Calculated properties

## Bi8HfIn7 (C2), dopants on nearby sites
vdW-DF-cx results
remark: doubtful: it includes the strain energy of another functional's geometry
binding energy E_b of the defect pair (negative for attraction): -0.366 eV

## CaK8Se9 (Cm), middle impurity pair
PBEsol results
remark: doubtful
binding energy E_b of the defect pair (negative for attraction): 0.301 eV

## CaSb7Te6 (R3m), pair in the far arrangement
r2SCAN+rVV10 results
remark: doubtful: it includes the strain energy of another functional's geometry
binding energy E_b of the defect pair (negative for attraction): 2.112 eV

## PPd6S7Y2 (I222), middle impurity pair
PET-OMat-S (machine-learned potential) results
binding energy E_b of the defect pair (negative for attraction): 0.144 eV

## HfIn7Pt12 (P-6m2), dopants on nearby sites
PBEsol results
remark: doubtful: the reference from which the result counts may be unsound
binding energy E_b of the defect pair (negative for attraction): -0.289 eV

## BrMo6S7 (P1), dopants on nearby sites
HSE06 results
remark: doubtful: it includes the strain energy of another functional's geometry
binding energy E_b of the defect pair (negative for attraction): 0.319 eV

## Ag9Ga2Sn16 (Cm), pair in the far arrangement
PBEsol results
remark: doubtful
binding energy E_b of the defect pair (negative for attraction): -0.041 eV

## Li8Na7PbS8 (Cm), middle impurity pair
r2SCAN+rVV10 results
binding energy E_b of the defect pair (negative for attraction): -0.763 eV

## BiHg7O8 (Cm), dopants on nearby sites
r²SCAN results
remark: doubtful: it includes the strain energy of another functional's geometry
binding energy E_b of the defect pair (negative for attraction): -0.613 eV

## Ge8Se7Sn (Pm), middle impurity pair
LDA results
remark: doubtful: it includes the strain energy of another functional's geometry
binding energy E_b of the defect pair (negative for attraction): -1.312 eV

## AsB24C5 (P1), dopants on nearby sites
vdW-DF3-opt1 results
remark: doubtful: it includes the strain energy of another functional's geometry
binding energy E_b of the defect pair (negative for attraction): 0.557 eV

## InAlGa6Sb8 (Pm), close pair
PBEsol results
binding energy E_b of the defect pair (negative for attraction): -0.007 eV

## Ag5O9Sc (P1), middle impurity pair
optB88-vdW results
remark: doubtful: it includes the strain energy of another functional's geometry
binding energy E_b of the defect pair (negative for attraction): -0.054 eV

## Al4Nb11Re (Cc), pair in the far arrangement
r²SCAN results
remark: doubtful: the cell, or its vacuum, may be too small for this result
binding energy E_b of the defect pair (negative for attraction): -0.058 eV

## Ba4Te2PS7 (P1), far pair
r2SCAN+rVV10 results
remark: doubtful: the reference from which the result counts may be unsound
binding energy E_b of the defect pair (negative for attraction): -2.296 eV

## SnPt11Al4 (Pm), close pair
LDA results
remark: doubtful: it includes the strain energy of another functional's geometry
binding energy E_b of the defect pair (negative for attraction): 0.775 eV

## Tl5HgNb2S8 (I-4m2), far pair
PBEsol results
binding energy E_b of the defect pair (negative for attraction): -0.741 eV

## BrNb24Te7 (R3), dopants on nearby sites
r²SCAN results
remark: doubtful
binding energy E_b of the defect pair (negative for attraction): -0.003 eV

## Ca2ClGe2Hf2O9 (P1), pair in the far arrangement
HSE06 results
remark: doubtful: it includes the strain energy of another functional's geometry
binding energy E_b of the defect pair (negative for attraction): -2.924 eV

## Al5Hf3HgNb6 (Amm2), middle impurity pair
r2SCAN+SOC results
remark: doubtful: it includes the strain energy of another functional's geometry
binding energy E_b of the defect pair (negative for attraction): -0.176 eV

## Ca6Mg3Cu10Au2Ga9 (C222), close pair
HSE06 results
remark: doubtful: it includes the strain energy of another functional's geometry
binding energy E_b of the defect pair (negative for attraction): 0.014 eV

## AsBi5Pd6Sb2 (P1), dopants on nearby sites
HSE06 results
remark: doubtful: it includes the strain energy of another functional's geometry
binding energy E_b of the defect pair (negative for attraction): -0.431 eV

## Pt7Sc4Zn (Imm2), middle impurity pair
HSE06 results
remark: doubtful: it includes the strain energy of another functional's geometry
binding energy E_b of the defect pair (negative for attraction): 0.704 eV

## Al4BaS6Se (P1), middle impurity pair
r2SCAN-L results
remark: doubtful: it includes the strain energy of another functional's geometry
binding energy E_b of the defect pair (negative for attraction): -0.023 eV